Computed values

When the reaction Al(acac)I2* → Al(acac)I* + I* on Al/Co-terminated CoAl(110) (acac: acetylacetonate) is calculated with harmonic transition-state theory on optB88-vdW//rev-vdW-DF2 (remark: the same calculation in rev-vdW-DF2 missed its lab check on barriers; a pose with a barely broken bond is lower; the barrier may be far too high, as the path may not begin at the reactant's lowest pose), the log10 of the reverse rate coefficient in s⁻¹ per surface site at 300 °C, for unit coverages of the reacting species is 1.9.
When the elementary step SiI3CH3* → CH3* + SiI3* on Si-terminated PtSi(011) (b < a < c setting) is calculated with harmonic transition-state theory on optB88-vdW//rev-vdW-DF2 (remark: the same calculation in rev-vdW-DF2 missed its lab check on barriers; a pose with a barely broken bond is lower; only an estimate, as no saddle converged; further bonds break past the saddle), the log10 of the reverse rate coefficient in s⁻¹ per surface site at 300 °C, for unit coverages of the reacting species is -11.7.